Calculated properties

With HSE06, we obtain for monoclinic CaSr3BaTe5 (Cm) (remark: doubtful: it includes the strain energy of another functional's geometry) an energy of mixing from BaCa4Te5 and BaSr4Te5 in the C2/m structure of 4.583 meV/atom.